Computed values

## Co-Zn-Sn compound Co$_4$Zn$_3$Sn (I4/mmm, no. 139)
DFT-HSE06 results
minimum optical phonon frequency ω$_{min}$ at the Γ point (imaginary modes negative): 144.7 cm^-1

## Fe7Al2 (P-3m1)
MEAM (force field) results
minimum optical phonon frequency ω$_{min}$ at the Γ point (imaginary modes negative): 105.4 cm^-1

## Cu-Co-Ni compound CuCo$_2$Ni (I$\bar{4}$m2, no. 119)
DFT-PBEsol results
minimum optical phonon frequency ω$_{min}$ at the Γ point (imaginary modes negative): 191.7 cm^-1

## C$_2$H$_{12}$F$_6$N$_6$Ti (C2/m, no. 12), at 2 GPa
HSE06+D3(BJ) results
minimum optical phonon frequency ω$_{min}$ at the Γ point (imaginary modes negative): 58.46 cm^-1

## Zn2MgSi2O7 (P-421m)
rigid-ion Morse (force field) results
minimum optical phonon frequency ω$_{min}$ at the Γ point (imaginary modes negative): -54.94 cm^-1

## LaNi$_2$Sb$_2$ (lanthanum nickel antimonide) (I4/mmm, no. 139)
DFT-PBEsol results
minimum optical phonon frequency ω$_{min}$ at the Γ point (imaginary modes negative): -41.74 cm^-1

## Na$_2$CeN$_2$ (sodium cerium nitride) (P$\bar{3}$m1, no. 164)
PET-OMat-S (machine-learned potential) results
minimum optical phonon frequency ω$_{min}$ at the Γ point (imaginary modes negative): 138.2 cm^-1

## Hf3Sc3Ru4Ir2 (P4/mmm)
SevenNet-l3i5 (machine-learned potential) results
minimum optical phonon frequency ω$_{min}$ at the Γ point (imaginary modes negative): 55.38 cm^-1

## YCoIn (C2/m)
DFT-PBEsol results
minimum optical phonon frequency ω$_{min}$ at the Γ point (imaginary modes negative): 79.40 cm^-1

## Sn2HgS3 (I4/mmm)
rVV10 results
minimum optical phonon frequency ω$_{min}$ at the Γ point (imaginary modes negative): 32.29 cm^-1

## NiTlSe (nickel thallium selenide) (C2/m, no. 12)
PET-OMat-S (machine-learned potential) results
minimum optical phonon frequency ω$_{min}$ at the Γ point (imaginary modes negative): 44.68 cm^-1

## InSeS (P2$_1$/c, no. 14)
PET-MAD-S 1.6 (machine-learned potential) results
minimum optical phonon frequency ω$_{min}$ at the Γ point (imaginary modes negative): 43.88 cm^-1